At the r²SCAN+rVV10 level, neutral Vac_Se in Li10Ca2Te3Se4 (space group P-3m1, #164) shows a total magnetic moment change ΔM upon vacancy formation of 0.00 Bohr magnetons.
According to DFT (r2SCAN), a neutral S vacancy in BaPdS (space group I4/mmm) has a total magnetic moment change ΔM upon vacancy formation of 0.00 Bohr magnetons.